Q: What does rev-vdW-DF2 give for the (110) surface of Ge2NbSi2Ti (space group F222) (4.2 Å film)?
A: The density of states N(E) averaged over approximately EF ± 0.2 eV is 0.475 states/eV per atom.